First-principles data

## CaLa₄Te₅ in I4/m, #87
r²SCAN results
average DOS within approximately ±0.4 eV of the Fermi level: 0.596 states/eV per atom

## NbCo₄Ni in F4̄3m, #216, hafnium-on-niobium substitution (Hf_Nb), 1 of 4 replaced
r2SCAN+rVV10 results
average DOS within approximately ±0.4 eV of the Fermi level: 1.068 states/eV per atom
spin polarization near the Fermi level: -60.11 %
largest local spin magnetic moment μ_spin: 1.758 μB

## La₃FeAl₃Si₂ in P31m, #157, arsenic-on-silicon substitution (As_Si), 1 of 6 replaced
r2SCAN-L results
average DOS within approximately ±0.4 eV of the Fermi level: 0.519 states/eV per atom

## TiAuIn₂ in P4/mmm, #123
HSEsol results
average DOS within approximately ±0.4 eV of the Fermi level: 0.450 states/eV per atom

## Ti3Ta2NbRu6 in I4mm
r²SCAN results
average DOS within approximately ±0.4 eV of the Fermi level: 1.038 states/eV per atom

## Ti₄GaSn in P6̄m2, #187, aluminum-on-gallium substitution (Al_Ga), 1 of 6 replaced
HSE06 results
average DOS within approximately ±0.4 eV of the Fermi level: 0.554 states/eV per atom

## RuSn2 in I4/mcm, W substituting for Sn, 25% W
PBEsol results
average DOS within approximately ±0.4 eV of the Fermi level: 0.603 states/eV per atom

## Y₇Sc₇Te₂Se₁₂ in R3, #146, distant dopant pair
LDA results
average DOS within approximately ±0.4 eV of the Fermi level: 0.601 states/eV per atom

## Ba8Bi5Se in I-4, neutral He interstitial, 28-atom cell
TPSS results
average DOS within approximately ±0.4 eV of the Fermi level: 0.648 states/eV per atom

## In2Ga2Al2P3N3 in Pmm2
SG4 results
average DOS within approximately ±0.4 eV of the Fermi level: 0.085 states/eV per atom

## TaNb₃Ir₅ in Imm2, #44
HSE06 results
remark: doubtful: the cells may differ in a second way, such as a distortion that only some of them made, so their differences needn't come from the stated change
average DOS within approximately ±0.4 eV of the Fermi level: 0.378 states/eV per atom
energy relative to the composition-weighted average of Ta₄Ir₅ and Nb₄Ir₅ in their I4/mmm forms: -10.39 meV/atom

## RhZnSb in F4̄3m, #216, bismuth-on-antimony substitution (Bi_Sb), 1 of 8 replaced
rev-vdW-DF2 results
average DOS within approximately ±0.4 eV of the Fermi level: 0.556 states/eV per atom